DFT results

[AMSET without the carriers' screening of phonons (r2SCAN's bands fitted to HSE06's, with spin-orbit coupling)] Ga2SSi in #122, temperature: 900, bands: hse06, carriers: holes, doping: 19: Seebeck coefficient with 10¹⁹ holes per cm³ at 900 K by AMSET = 577 μV/K, peak power factor with holes at 900 K by AMSET = 50.6 μW/(cm K²), peak power factor with holes at 900 K by AMSET along the best axis = 56.8 μW/(cm K²), ratio of the best axis's peak power factor with holes at 900 K by AMSET to the worst axis's at that doping = 1.2, peak figure of merit with holes at 900 K for an assumed lattice = 2.14
[AMSET without the carriers' screening of phonons (r2SCAN's bands fitted to HSE06's, with spin-orbit coupling)] GeSSe in #24, temperature: 900, bands: hse06, carriers: holes, doping: 19: Seebeck coefficient with 10¹⁹ holes per cm³ at 900 K by AMSET = 549 μV/K, peak power factor with holes at 900 K by AMSET = 4.9 μW/(cm K²), peak power factor with holes at 900 K by AMSET along the best axis = 6.8 μW/(cm K²), ratio of the best axis's peak power factor with holes at 900 K by AMSET to the worst axis's at that doping = 2.0, peak figure of merit with holes at 900 K for an assumed lattice = 0.37
[AMSET without the carriers' screening of phonons (r2SCAN's bands fitted to HSE06's, with spin-orbit coupling)] Al2BeN4Si in #7, temperature: 900, bands: hse06, carriers: holes, doping: 19: Seebeck coefficient with 10¹⁹ holes per cm³ at 900 K by AMSET = 531 μV/K, peak power factor with holes at 900 K by AMSET = 9.7 μW/(cm K²), peak power factor with holes at 900 K by AMSET along the best axis = 11.6 μW/(cm K²), ratio of the best axis's peak power factor with holes at 900 K by AMSET to the worst axis's at that doping = 1.6, peak figure of merit with holes at 900 K for an assumed lattice = 0.61
[AMSET without the carriers' screening of phonons (r2SCAN's bands fitted to HSE06's, without spin-orbit coupling)] BBa3BiO3 in #194, temperature: 900, bands: hse06, carriers: holes, doping: 19: Seebeck coefficient with 10¹⁹ holes per cm³ at 900 K by AMSET = 555 μV/K, peak power factor with holes at 900 K by AMSET = 5.1 μW/(cm K²), peak power factor with holes at 900 K by AMSET along the best axis = 10.7 μW/(cm K²), ratio of the best axis's peak power factor with holes at 900 K by AMSET to the worst axis's at that doping = 4.5, peak figure of merit with holes at 900 K for an assumed lattice = 0.39